First-principles data

Compound; Symmetry; Case; Functional; Remark; Result
In3Ga2Al3As8; No. 8; neutral gallium-on-indium antisite (site 3 of 3), 48-site supercell; r2SCAN+rVV10; -; "computed widest gap near the Fermi level 0.694 eV; computed gap between filled and empty levels 0.694 eV"
MgCd6ZnSe8; No. 119; arsenic-for-selenium substitution (next to 3 Cd and 1 Mg), 1-in-16 replacement; hybrid DFT (HSE06); doubtful; "computed widest gap near the Fermi level 0.714 eV; net spin moment of the cell 1 μB; largest spin moment on one atom 0.283 μB"